DFT results

With DFT (r2SCAN), we obtain for K1 P3 Si2 (C2/c) a formation energy of -0.4 eV/atom.
With r2SCAN+rVV10, we obtain for the (110) surface of Na4UO5 (I4/m) an ionization potential of 4.5 eV.
With perturbation theory (r2SCAN), we obtain for CO2 (P42/mnm) (temperature: 300, bands: hse06, carriers: electrons, doping: 19) an electronic permittivity, as AMSET was given it of 1.9.
With DFT (r2SCAN), we obtain for Ba5 Nb2 O9 (P63/mmc) a bulk modulus of 71 GPa.